Simulation summary

| crystal | symmetry | case | functional | remark | result |
|---|---|---|---|---|---|
| hexagonal Mo1 S4 W1 | P-6m2 | under biaxial strain of +3% in the (0001) plane, other dimensions fixed | PBE+D3(BJ) | - | hole eff. mass (directional harmonic avg.) 0.603 m_0; energy difference ΔE with respect to the unstrained lattice 26.57 meV per atom; mean in-plane stress (negative in compression) 7.912 GPa |
| monoclinic Al1 I1 Mg1 Se2 | P2/m | - | PBE | doubtful | hole eff. mass (directional harmonic avg.) 0.724 m_0 |